DFT results

Q: What does DFT-r2SCAN give for the Na-Fe-Al compound NaFe3Al9 [C2/m]?
A: The shear modulus is 62 GPa and the Young's modulus is 153 GPa.

Q: What does DFT-r2SCAN give for SrPb3S4 [R-3m]?
A: The shear modulus is 32 GPa and the Young's modulus is 81 GPa.

Task: estimate the DFT-r2SCAN result for K2CdIn7 [P-4m2].
Answer: shear modulus 16 GPa and Young's modulus 41 GPa

Task: estimate the r²SCAN+rVV10 result for KSbP2Se6 [P21].
Answer: shear modulus 10 GPa and Young's modulus 25 GPa

Task: estimate the r²SCAN+U result for Na4Cu3FeO8 (sodium copper iron oxide) [R-3m].
Answer: shear modulus 80 GPa and Young's modulus 198 GPa

Q: What does DFT-r2SCAN give for YTiSbO6 [P312]?
A: The shear modulus is 75 GPa and the Young's modulus is 195 GPa.

Task: estimate the r²SCAN+rVV10 result for Bi2ZnO4 (bismuth zinc oxide) [C2/m].
Answer: shear modulus 33 GPa and Young's modulus 85 GPa

Q: What does DFT-r2SCAN give for BaMg3GeN4 [P-1]?
A: The shear modulus is 75 GPa and the Young's modulus is 186 GPa.

Task: estimate the r²SCAN+rVV10 result for Ga4BiSb3 (gallium bismuth antimonide) [P-43m].
Answer: shear modulus 32 GPa and Young's modulus 80 GPa

Task: estimate the DFT-r2SCAN result for YAlTeO6 [P312].
Answer: shear modulus 86 GPa and Young's modulus 219 GPa

Task: estimate the DFT-r2SCAN result for Ac3Pt7Cu2 [R-3m].
Answer: shear modulus 53 GPa and Young's modulus 142 GPa

Task: estimate the r²SCAN+rVV10 result for NaCl-type lanthanum monotelluride.
Answer: shear modulus 24 GPa and Young's modulus 64 GPa